DFT results

Compound; Case; Method; Remark; Result
gaseous CH3C(CH3)O; -; PBE0-D3(BJ); -; "C-H distance 1.09 Å; C-C distance 1.51 Å; C-O distance 1.21 Å"
transition state of the gas-phase abstraction Pt(CH3)2(cod) + CH3 → Pt(CH2)(CH3)(cod) + CH4; "doublet path; cod: 1,5-cyclooctadiene"; ωB97X-D3(BJ); -; "C-H distance (breaking bond) 1.29 Å; C-H Mayer bond order (breaking bond) 0.58; C-H distance (forming bond) 1.42 Å; C-H Mayer bond order (forming bond) 0.46"
gas-phase abstraction Ir(EtCp)(chd) + H → Ir(cyclo[C(CHCH3)CHCHCHCH])(chd) + H2; chd: 1,3-cyclohexadiene; ωB97X-D3(BJ); -; "C-H distance (reacting bond in the first reactant) 1.10 Å; C-H Mayer bond order (reacting bond in the first reactant) 0.94; Hirshfeld charge on the Ir in the first reactant 0.15 e; Hirshfeld charge on the C at the reaction site in the first reactant -0.07 e"
transition-state structure for vapor-phase formation of Si(CH₂)(CH₃)₂(OCH₃) and Si(OH)(OSiH₃)₃ from Si(CH₃)₃(OCH₃) and Si(O)(OSiH₃)₃; "doublet path; second reactant: a molecular model of a non-bridging oxygen, which is an Si-O radical; surface modeled: silica"; ωB97X-D3(BJ); -; "C-H distance (breaking bond) 1.16 Å; C-H Mayer bond order (breaking bond) 0.76; O-H distance (forming bond) 1.46 Å; O-H Mayer bond order (forming bond) 0.21"
oxidative addition PtCl₂(CO)(g) + CH₄(g) → PtH(CH₃)Cl₂(CO)(g); -; ωB97X-D3(BJ); a species has a lower, rearranged form; "C-H distance (broken bond, in the product) 2.43 Å; C-H Mayer bond order (broken bond, in the product) 0.04; Pt-C distance (new bond in the product) 2.03 Å; Pt-C Mayer bond order (new bond in the product) 0.89; Pt-H distance (new bond in the product) 1.50 Å; Pt-H Mayer bond order (new bond in the product) 0.94"
gaseous CHCl3⁻; doublet, in loosely held pieces, anion of: trichloromethane; ωB97X-D3(BJ); -; "C-H distance 1.102 Å; shortest C-Cl distance 1.709 Å"
gaseous CH2CHCHCO; -; PBE0-D3(BJ); -; "C-H distance 1.08 Å; shortest C-C distance 1.320 Å; longest C-C distance 1.45 Å; C-O distance 1.16 Å"
gaseous CH2FCl⁺; doublet, cation of: chlorofluoromethane; ωB97X-D3(BJ); -; "C-H distance (center to ligand) 1.117 Å; C-F distance 1.308 Å; C-Cl distance 1.737 Å; Cl-C-F angle 114 degrees; Cl-C-H angle 105 degrees; F-C-H angle 113 degrees"
gaseous CHFI⁺; singlet, cation of: fluoroiodomethyl radical; ωB97X-D3(BJ); -; "C-H distance 1.094 Å; C-F distance 1.262 Å; C-I distance 1.960 Å; F-C-H angle 115 degrees; F-C-I angle 122 degrees; H-C-I angle 123 degrees"
gaseous CHFBrI⁺; doublet, rearranged, cation of: bromofluoroiodomethane; ωB97X-D3(BJ); -; "C-H distance 1.088 Å; C-F distance 1.311 Å; C-Br distance 1.927 Å; C-I distance 2.140 Å"
transition state of the gas-phase abstraction Rh(MeCp)(chd) + H → Rh(cyclo[C(CH2)CHCHCHCH])(chd) + H2; "doublet path; chd: 1,3-cyclohexadiene"; ωB97X-D3(BJ); -; "C-H distance (breaking bond) 1.29 Å; C-H Mayer bond order (breaking bond) 0.57; H-H distance (forming bond) 1.00 Å; H-H Mayer bond order (forming bond) 0.41"
gaseous [CH3][N]1[SiH]2[N]([CH3])[C]12[CH3]; -; PBE0-D3(BJ); -; "C-H distance 1.09 Å; shortest C-N distance 1.320 Å; longest C-N distance 1.43 Å; Si-N distance 1.89 Å; Si-H distance 1.53 Å; Si-C distance 2.34 Å"